Computed values

compound & space group & method & remark & result \\
\hline
CrFeB & Fmmm, orthorhombic & PET-OMat-S (machine-learned potential) & - & volume 9 Å³/atom \\
ordered Cd0.75Zn0.25O & C2/m, monoclinic & GGA-PBE & - & density 7.637 g/cm³; mean distance to the nearest neighbour 2.270 Å; lattice constant a 10.95 Å; lattice constant b 3.288 Å; lattice constant c 5.728 Å; β of the conventional cell 100.1 ° \\
Ba2PbTiO6 & Fm-3m, cubic & MACE-MPA-0 (machine-learned potential) & - & lowest optical phonon at the zone centre (negative if imaginary) 47.32 cm⁻¹ \\
GeSnO4 & Cmmm & GGA-PBE & without LO-TO splitting & highest zone-center phonon frequency 744 cm-1 \\